compound, space group, system, functional, remark, IP [eV]
Ag1 Ba1 Sb1 Se3 (010), #11, 4.2 Å thick film, DFT (r2SCAN), -, 4.69
Mg1 S3 Se1 Zn3 (11-20), #156, 9.7 Å thick film, MS1, -, 6.02
silver aluminum fluoride Ag2AlF5, -, "film with its surfaces parallel to the (010) planes, thickness: approx. 14 Å, indexing: ordered cell, substitution: Br for outermost F", DFT (PBEsol), -, 6.45
lithium strontium arsenide Li4SrAs2, #166, "(11-20)-oriented surface, 4.4 Å thick film", SCAN, -, 3.07
cesium mercury bismuth fluoride CsHgBiF6, #149, "(11-20)-oriented surface, 9.4 Å thick film", HSE12+SOC, -, 7.64
SrZrO3 (strontium zirconate), #15, "(001)-oriented surface, 11.1 Å thick film", hybrid DFT (HSE06), -, 6.17
In2PBi, I-42d, "(110) surface, 8.9 Å film", r2SCAN+SOC, -, 4.57
VOF3 (vanadium oxytrifluoride), -, nanosheet, r2SCAN+D3(BJ)-ATM, -, 10.26
Rb2TeCl2Br4, I4/m, "(101) surface, 12.2 Å film", DFT (r2SCAN), -, 6.27
2×2×2 charge-density-wave titanium diselenide, -, "nanosheet, 1L", r2SCAN+D3(BJ), -, 5.52
CaI2 (calcium iodide), -, "Se_I in a sheet, sublattice concentration 1/24", hybrid DFT (HSE06), doubtful, 7.30
strontium zinc bismuth hydride SrZnBiH, #156, "(11-20)-oriented surface, 6.7 Å thick film", optB88-vdW, -, 4.44
Hf3 S2 Se6 Ti1, #12, "nanosheet, 2-layer", rVV10, -, 5.63
Ge1 S5 Se5 Sn4, -, nanosheet, hybrid DFT (HSE06), doubtful, 6.87
cesium lead fluoride Cs2PbF6, #164, "(11-20)-oriented surface, 12.8 Å thick film", hybrid DFT (HSE06), -, 9.40
Al2 As1 P1 (100), #31, 3.9 Å thick film, MS1, -, 6.02